Simulation summary

## CdCu2S2SiTe2 (C2, no. 5)
r2SCANh results
magnetic moment per atom: 0.00 μ_B/atom

## NaO32W12Y5 (P2/m, no. 10)
DD-r2SCANH with spin-orbit coupling results
calculated band gap: 2.98 eV

## kotoite (B2Mg3O6)
HSE06 results
calculated minimum direct band gap: 7.61 eV
D_calc: 3.10 g/cm^3
signed distance to the hull of all other phases (positive above): -12 meV per atom
experimental value: density 3.099 g/cm³ (kotoite, calculated from X-ray cell)

## ReW3Zr2 (R-3m, no. 166), (10-17) face
r²SCAN results
WF: 3.82 eV

## F13H15O19Zn16 (P1, no. 1)
r²SCAN results
shear modulus G: 39 GPa
E: 105 GPa

## Au2BaSe4Sn (I222, no. 23)
r²SCAN results
average volume per atom: 29.8 Å^3/atom

## FIPb (P4/nmm, no. 129)
HSE06 results
calculated band gap: 2.63 eV

## Tl9GaTi3O12 (P1)
r²SCAN results
ion-clamped dielectric constant (r²SCAN): 5.49

## GeO6Zr2 (I41/a, no. 88)
r²SCAN results
incompressibility: 220 GPa

## Be(HCO3)2 (C2/c, no. 15)
r2SCAN+rVV10 results
average volume per atom: 9.1 Å^3/atom

## AcGe3 (P63/mmc), (10-12) surface
r²SCAN results
WF: 3.62 eV

## AgCsHfTe3 (Cmcm, no. 63)
r2SCANh results
average volume per atom: 33.9 Å^3/atom